Simulation summary

We ran PET-OMat-S (machine-learned potential) on the neutral Pb vacancy (site 6 of 7) in Pb7Se3SnTe5 [P1, no. 1] (32-atom supercell, referenced to the pure elements) and found that its ΔEf is 1.28 eV.
We ran r2SCAN on neutral Cu in an interstitial position in ordered Cs0.5K0.5MgSb [P4mm, no. 99] (24-atom supercell, referenced to the pure elements) and found that its ΔEf is 2.10 eV.